DFT results

We ran transition-state theory on ωB97M-V//r²SCAN+rVV10 on the reaction [C8H17O3P]H* + HfCp(NMe2)3 → [C8H17O3P]Hf(C5H5)(NMe2)2* + HNMe2 (HfCp(NMe2)3 = (cyclopentadienyl)tris(dimethylamido)hafnium) at a full inhibitor layer of octylphosphonic acid (bound by OctPO3H2 + OH* → PC8H17O3* + H* + H2O; 5.0 per nm²) on amorphous HfO2 with 6.7 OH per 100 Å² of surface (surface cell area 1.19 nm², p = 10 Pa) (remark: not checked against measurements; from a constrained structure, not a true saddle; one patch of a glass that a learned potential made; the final products' energy is unknown; the reference layer relaxed to a lower form; with estimated vibrations) and found that its log10(r_net / s⁻¹) per site at 150 °C, competing reactions neglected is -83.1, its log10(r_net / s⁻¹) per site at 250 °C, competing reactions neglected is -68.6 and its log10(r_net / s⁻¹) per site at 350 °C, competing reactions neglected is -58.7.